Simulation summary

At the r²SCAN+rVV10 level, monoclinic Y$_{6}$Bi$_{3}$SbSe$_{2}$ (C2/m) shows an Y 4d electron count per atom (filled states) of 2.0, a Bi 6s electron count per atom (filled states) of 1.6, an E$_{F}$-referenced center of mass of the occupied Bi 6s partial DOS of -11.40 eV, a Bi 6p electron count per atom (filled states) of 3.9, an E$_{F}$-referenced center of mass of the occupied Bi 6p partial DOS of -2.81 eV and a Sb 5s electron count per atom (filled states) of 1.5. According to DFT (r2SCAN), monoclinic La$_{8}$MgCo$_{4}$ (C2/m) has a La 5d electron count per atom (filled states) of 2.3, an E$_{F}$-referenced center of mass of the occupied La 5d partial DOS of -1.66 eV, a La 4f electron count per atom (filled states) of 0.2, an E$_{F}$-referenced center of mass of the occupied La 4f partial DOS of -1.44 eV, a Co 3d electron count per atom (filled states) of 8.0 and an E$_{F}$-referenced center of mass of the occupied Co 3d partial DOS of -1.71 eV. According to r²SCAN+rVV10, tetragonal Y$_{3}$Te$_{2}$Se (I4/mmm) has an Y 4d electron count per atom (filled states) of 2.3, a Te 5s electron count per atom (filled states) of 1.6, an E$_{F}$-referenced center of mass of the occupied Te 5s partial DOS of -12.91 eV, a Te 5p electron count per atom (filled states) of 4.5, an E$_{F}$-referenced center of mass of the occupied Te 5p partial DOS of -4.57 eV and a Se 4p electron count per atom (filled states) of 4.6. According to DFT (r2SCAN), Y2PdPtSb2 (Pm) has an Y 4d electron count per atom (filled states) of 2.1, a band center ε_4d − E$_{VBM}$ of occupied Y states of -2.97 eV, a Pd 4d electron count per atom (filled states) of 9.3, a band center ε_4d − E$_{VBM}$ of occupied Pd states of -3.81 eV, a Pt 5d electron count per atom (filled states) of 9.0 and a band center ε_5d − E$_{VBM}$ of occupied Pt states of -3.86 eV. At the r²SCAN+rVV10 level, monoclinic C$_{8}$H$_{10}$N$_{6}$O$_{5}$ (P2$_{1}$) shows a N 2p electron count per atom (filled states) of 2.9 and a band center ε_2p − E$_{VBM}$ of occupied N states of -5.48 eV. According to DFT (r2SCAN), YBO2Se (Cmc21) has an Y 4d electron count per atom (filled states) of 1.5, a band center ε_4d − E$_{VBM}$ of occupied Y states of -3.24 eV, a B 2p electron count per atom (filled states) of 1.1, a band center ε_2p − E$_{VBM}$ of occupied B states of -7.30 eV, an O 2p electron count per atom (filled states) of 4.9 and a band center ε_2p − E$_{VBM}$ of occupied O states of -5.43 eV. At the DFT (r2SCAN) level, monoclinic La$_{2}$Te$_{4}$O$_{11}$ (C2/c) shows a Te 5p electron count per atom (filled states) of 1.9, a band center ε_5p − E$_{VBM}$ of occupied Te states of -4.06 eV, an O 2p electron count per atom (filled states) of 4.9 and a band center ε_2p − E$_{VBM}$ of occupied O states of -2.36 eV. According to DFT (r2SCAN), tetragonal YFe$_{4}$Sb$_{2}$ (P4$_{2}$/mnm) has a Sb 5p electron count per atom (filled states) of 3.9 and an E$_{F}$-referenced center of mass of the occupied Sb 5p partial DOS of -4.00 eV. According to r²SCAN+rVV10, tetragonal Ba$_{7}$InSb$_{2}$O$_{2}$ (I4/mmm) has a Ba 5p electron count per atom (filled states) of 5.9, an E$_{F}$-referenced center of mass of the occupied Ba 5p partial DOS of -14.15 eV, an In 5s electron count per atom (filled states) of 1.6, an E$_{F}$-referenced center of mass of the occupied In 5s partial DOS of -4.77 eV, an In 5p electron count per atom (filled states) of 3.3 and an E$_{F}$-referenced center of mass of the occupied In 5p partial DOS of -0.58 eV. At the DFT (r2SCAN) level, tetragonal Sr$_{2}$PdPt$_{4}$Sn$_{3}$ (P$\bar{4}$m2) shows a Pd 4d electron count per atom (filled states) of 9.4, an E$_{F}$-referenced center of mass of the occupied Pd 4d partial DOS of -2.40 eV, a Pt 5d electron count per atom (filled states) of 9.2, an E$_{F}$-referenced center of mass of the occupied Pt 5d partial DOS of -3.28 eV, a Sn 5s electron count per atom (filled states) of 1.5 and an E$_{F}$-referenced center of mass of the occupied Sn 5s partial DOS of -7.86 eV. At the DFT (r2SCAN) level, tetragonal Nb$_{4}$CoGa (P4/mcc) shows a Nb 4d electron count per atom (filled states) of 4.2, an E$_{F}$-referenced center of mass of the occupied Nb 4d partial DOS of -1.96 eV, a Co 3d electron count per atom (filled states) of 7.8, an E$_{F}$-referenced center of mass of the occupied Co 3d partial DOS of -2.20 eV, a Ga 4s electron count per atom (filled states) of 1.0 and an E$_{F}$-referenced center of mass of the occupied Ga 4s partial DOS of -7.06 eV. According to DFT (r2SCAN), cubic LiLaNiSn (F$\bar{4}$3m) has a Sn 5s electron count per atom (filled states) of 1.3, a band center ε_5s − E$_{VBM}$ of occupied Sn states of -7.17 eV, a Sn 5p electron count per atom (filled states) of 3.2 and a band center ε_5p − E$_{VBM}$ of occupied Sn states of -1.99 eV. According to r²SCAN+rVV10, K8HI4Cl3 (R-3m) has a Cl 3p electron count per atom (filled states) of 5.8 and a band center ε_3p − E$_{VBM}$ of occupied Cl states of -2.49 eV. According to DFT (r2SCAN), tetragonal LaNi$_{2}$Cu$_{4}$ (I4/mmm) has a Cu 3d electron count per atom (filled states) of 9.7 and an E$_{F}$-referenced center of mass of the occupied Cu 3d partial DOS of -3.23 eV. At the DFT (r2SCAN) level, trigonal TlAgRhF$_{6}$ (P312) shows a Rh 4d electron count per atom (filled states) of 6.8, a band center ε_4d − E$_{VBM}$ of occupied Rh states of -2.92 eV, a F 2p electron count per atom (filled states) of 5.6 and a band center ε_2p − E$_{VBM}$ of occupied F states of -4.12 eV. According to DFT (r2SCAN), Sr2Mn2P2N (C2/m) has a Mn 3d electron count per atom (filled states) of 5.6, an E$_{F}$-referenced center of mass of the occupied Mn 3d partial DOS of -2.74 eV, a P 3p electron count per atom (filled states) of 4.4, an E$_{F}$-referenced center of mass of the occupied P 3p partial DOS of -2.90 eV, a N 2p electron count per atom (filled states) of 4.5 and an E$_{F}$-referenced center of mass of the occupied N 2p partial DOS of -3.24 eV.